| crystal | symmetry | case | functional | remark | result |
|---|---|---|---|---|---|
| cubic Y2O3 | Ia-3 | N on O's site next to a vacancy of O, charge +2, spin 1/2, about C1 symmetry, nucleus: O with 4 Y at 2.24 to 2.34 Å, 2.89 Å from the atom with the most spin | hybrid DFT (HSE06) | - | ¹⁷O hyperfine coupling (A_xx + A_yy + A_zz)/3 -6.32 MHz; uniaxial hyperfine constant b of the oxygen-17 nucleus (A∥ = a + 2b) -5.44 MHz; ¹⁷O quadrupole coupling constant 0.79 MHz; EFG asymmetry (V_xx − V_yy)/V_zz 0.38; Voronoi spin population of the atom 0.031 electrons; s-orbital spin population in the atom's PAW sphere 0.001 electrons |
| m-HfO2 | - | Hg at the Hf position, charge -3, spin 1/2, about C1 symmetry, nucleus: O with 3 Hf at 2.07 to 2.16 Å, 2.64 Å from the atom with the most spin | r2SCAN on HSE06 geometries | this charge is never the stable one; in a test radical the isotropic part was over 25% off the all-electron value | ¹⁷O hyperfine coupling (A_xx + A_yy + A_zz)/3 -44.9 MHz; uniaxial hyperfine constant b of the oxygen-17 nucleus (A∥ = a + 2b) -4.74 MHz |
| ordered Hf0.5Zr0.5O2 | Pc | F at the O position adjacent to Mg at the Hf position, polar orthorhombic phase, Hf and Zr in alternate (001) planes, charge 0, spin 1/2, on the O site with 1 Hf and 2 Zr at a mean 2.11 Å, about C1 symmetry, nucleus: O with 1 Mg at 2.10 Å, 1 Hf at 2.26 Å and 1 Zr at 2.27 Å, with the most spin | r2SCAN on HSE06 geometries | this charge is never the stable one; in a test radical the isotropic part was over 25% off the all-electron value | ¹⁷O hyperfine coupling (A_xx + A_yy + A_zz)/3 -92.1 MHz; uniaxial hyperfine constant b of the oxygen-17 nucleus (A∥ = a + 2b) -115 MHz |
| monoclinic ZrO2 | P2_1/c | F at the O position adjacent to Ge at the Zr position, charge 0, spin 1/2, on the O site with 3 Zr at a mean 2.09 Å, about C1 symmetry, nucleus: O with 1 Ge at 1.92 Å and 2 Zr at 2.09 to 2.11 Å, 1.92 Å from the atom with the most spin | r2SCAN on HSE06 geometries | this charge is never the stable one; in a test radical the isotropic part was over 25% off the all-electron value | ¹⁷O hyperfine coupling (A_xx + A_yy + A_zz)/3 -38.3 MHz; uniaxial hyperfine constant b of the oxygen-17 nucleus (A∥ = a + 2b) -12.9 MHz |
| β-Ga2O3 | C2/m | Se on O's site, charge +1, spin 1/2, on the O site with 3 Ga at a mean 1.91 Å, about C1 symmetry, nucleus: O with 3 Ga at 1.85 to 1.93 Å, 3.26 Å from the atom with the most spin | r2SCAN on HSE06 geometries | this charge is never the stable one; in a test radical the isotropic part was over 25% off the all-electron value | ¹⁷O hyperfine coupling (A_xx + A_yy + A_zz)/3 -16.8 MHz; uniaxial hyperfine constant b of the oxygen-17 nucleus (A∥ = a + 2b) -5.90 MHz |
| alpha-Al2O3 | - | Ir at the Al position, charge -3, spin 1/2, about C1 symmetry, nucleus: O with 3 Al at 1.80 to 1.87 Å and 1 Ir at 2.25 Å, 2.25 Å from the atom with the most spin | r2SCAN on HSE06 geometries | this charge is never the stable one; in a test radical the isotropic part was over 25% off the all-electron value | ¹⁷O hyperfine coupling (A_xx + A_yy + A_zz)/3 -85.5 MHz; uniaxial hyperfine constant b of the oxygen-17 nucleus (A∥ = a + 2b) -16.4 MHz |
| HfSiO4 | I4_1/amd | F at the O position adjacent to N at the O position, charge -1, spin 1/2, about Cs symmetry, nucleus: O with 1 Si at 1.66 Å and 2 Hf at 2.14 Å, 2.7 Å from the atom with the most spin | hybrid DFT (HSE06) | this charge is never the stable one | ¹⁷O hyperfine coupling (A_xx + A_yy + A_zz)/3 -81.8 MHz; uniaxial hyperfine constant b of the oxygen-17 nucleus (A∥ = a + 2b) -11.0 MHz; ¹⁷O quadrupole coupling constant -2.60 MHz; EFG asymmetry (V_xx − V_yy)/V_zz 0.89; Voronoi spin population of the atom 0.085 electrons; s-orbital spin population in the atom's PAW sphere 0.009 electrons |
| α-quartz SiO2 | P3_221 | S at the O position adjacent to Sn at the Si position, charge +1, spin 1/2, about C1 symmetry, nucleus: O with 2 Si at 1.61 to 1.62 Å, 2.99 Å from the atom with the most spin | r2SCAN on HSE06 geometries | in a test radical the isotropic part was over 25% off the all-electron value | ¹⁷O hyperfine coupling (A_xx + A_yy + A_zz)/3 -6.76 MHz; uniaxial hyperfine constant b of the oxygen-17 nucleus (A∥ = a + 2b) -3.44 MHz |
| periclase (MgO) | - | Ga at the Mg position adjacent to a Mg vacancy, charge +2, spin 3/2, about C2v symmetry, nucleus: O with 5 Mg at 2.09 to 2.20 Å, 2.97 Å from the atom with the most spin, mean of 2 alike | PBEsol on HSE06 geometries | - | ¹⁷O hyperfine coupling (A_xx + A_yy + A_zz)/3 -7.45 MHz; uniaxial hyperfine constant b of the oxygen-17 nucleus (A∥ = a + 2b) -16.0 MHz; ¹⁷O quadrupole coupling constant -5.28 MHz; Voronoi spin population of the atom 0.418 electrons |
| hexagonal La2O3 | - | F at the O position adjacent to Ge at the La position, charge -1, spin 1/2, on the O site with 4 La at a mean 2.39 Å, about C1 symmetry, nucleus: O with 1 Ge at 1.99 Å and 5 La at 2.63 to 2.96 Å, 1.99 Å from the atom with the most spin | PBEsol on HSE06 geometries | this charge is never the stable one | ¹⁷O hyperfine coupling (A_xx + A_yy + A_zz)/3 -0.63 MHz; uniaxial hyperfine constant b of the oxygen-17 nucleus (A∥ = a + 2b) -6.10 MHz; ¹⁷O quadrupole coupling constant -3.02 MHz; Voronoi spin population of the atom 0.054 electrons |